La6N4SeS (C2/m) by HSE06 -> formation energy -1.7 eV/atom
BaLiSn (P63/mmc) by PBEsol (remark: without LO-TO splitting) -> highest zone-center phonon frequency 290 cm-1
RbOsF6 (R-3m), with the lattice vectors of CsOsF6 by SevenNet-l3i5 (machine-learned potential) (remark: without LO-TO splitting) -> highest zone-center phonon frequency 637 cm-1
Sn3Pb5O12 (P1), +0.5% biaxial strain in the (001) plane by DD-r2SCANH+SOC -> computed smallest direct gap 2.091 eV
Hf2Zr2CN3 (P3m1) by HISS -> volume 12 Å³/atom
MgZrIrIn (F-43m) by HSEsol -> computed smallest direct gap 1.814 eV
HgTl2ClF (I-4m2) by r2SCAN -> computed band gap 2.2 eV
Ba2AuTlO4 (P4/mmm) by MACE-MPA-0 (machine-learned potential) -> volume 20 Å³/atom